{"compound": "CaMgCd2Te4", "space_group": "I-4, #82", "system": "(100) face", "method": "DFT-r2SCAN", "surface energy γ [J/m2]": 0.56}
{"compound": "cubic lithium sulfide", "system": "(110) face", "method": "DFT-r2SCAN", "surface energy γ [J/m2]": 0.53}
{"compound": "BaBAsO5", "space_group": "P3121", "system": "(21-30) surface", "method": "DFT-r2SCAN", "surface energy γ [J/m2]": 0.59}
{"compound": "V2Si4O13", "space_group": "P1, #1", "system": "(01-1) face", "method": "DFT-r2SCAN", "remark": "may be polar", "surface energy γ [J/m2]": 1.37}
{"compound": "HfZrSe3S", "space_group": "P3m1", "system": "(0001) surface", "method": "DFT-r2SCAN", "surface energy γ [J/m2]": 0.04}
{"compound": "Sc2Ir3Al9", "space_group": "Cmcm, #63", "system": "(310) face", "method": "DFT-r2SCAN", "surface energy γ [J/m2]": 1.67}
{"compound": "Pd5Tl3", "space_group": "P-3m1, #164", "system": "(0001) face", "method": "DFT-r2SCAN", "surface energy γ [J/m2]": 0.84}
{"compound": "Mn2SnO6", "space_group": "P-31m, #162", "system": "(10-12) face", "method": "DFT-r2SCAN", "surface energy γ [J/m2]": 1.50}
{"compound": "Li2CuSbS4", "space_group": "I-42m", "system": "(213) surface", "method": "DFT-r2SCAN", "remark": "may be polar", "surface energy γ [J/m2]": 0.49}
{"compound": "Ti4Ge3Sb5", "space_group": "P-42m, #111", "system": "(201) face", "method": "DFT-r2SCAN", "surface energy γ [J/m2]": 1.00}
{"compound": "Cu2NS4", "space_group": "Pca2_1, #29", "system": "(011) face", "method": "r2SCAN+rVV10", "remark": "perhaps lowered by a distortion", "surface energy γ [J/m2]": 0.49}
{"compound": "SrAl2Ge2", "space_group": "I4/mmm, #139", "system": "(103) face", "method": "DFT-r2SCAN", "surface energy γ [J/m2]": 0.53}
{"compound": "Sr4Zr2GeSiO12", "space_group": "R-3, #148", "system": "(10-11) face", "method": "DFT-r2SCAN", "surface energy γ [J/m2]": 1.30}
{"compound": "BiSbO3", "space_group": "Pna21", "system": "(011) surface", "method": "DFT-r2SCAN", "surface energy γ [J/m2]": 0.25}
{"compound": "CaBi2O5", "space_group": "Pbca, #61", "system": "(021) face", "method": "DFT-r2SCAN", "surface energy γ [J/m2]": 0.72}
{"compound": "fergusonite holmium tantalate", "space_group": "C2/c, #15", "system": "(010) face", "method": "DFT-r2SCAN", "surface energy γ [J/m2]": 0.83}
{"compound": "Nb2S", "space_group": "P4/nmm", "system": "(001) surface", "method": "r2SCAN+rVV10", "surface energy γ [J/m2]": 0.35}
{"compound": "Sm4Re3Al5", "space_group": "C222_1, #20", "system": "(310) face", "method": "DFT-r2SCAN", "surface energy γ [J/m2]": 1.48}
{"compound": "Li7BiS2", "space_group": "Pnma, #62", "system": "(110) face", "method": "r2SCAN+rVV10", "surface energy γ [J/m2]": 0.68}
{"compound": "Rb2Hf3Te7", "space_group": "P6_3/m, #176", "system": "(0001) face", "method": "r2SCAN+rVV10", "remark": "may be polar", "surface energy γ [J/m2]": 0.56}
{"compound": "Zr36Ni11BiN12", "space_group": "Pmm2, #25", "system": "(010) face, no spin", "method": "DFT-r2SCAN", "surface energy γ [J/m2]": 2.03}
{"compound": "Li3CuGa4Si8O24", "space_group": "C2, #5", "system": "(11-1) face", "method": "DFT-r2SCAN", "surface energy γ [J/m2]": 1.23}
{"compound": "Pb15Zr16TeO48", "space_group": "Cm, #8", "system": "(11-1) face", "method": "DFT-r2SCAN", "surface energy γ [J/m2]": 1.05}
{"compound": "Ta17C9N10", "space_group": "C2/m, #12", "system": "(80-1) face", "method": "DFT-r2SCAN", "surface energy γ [J/m2]": 1.52}